1. orthorhombic MgPd₅ (space group Cmmm): DFT-PBEsol density of states within about 0.2 eV of the Fermi energy 1.037 states/eV per atom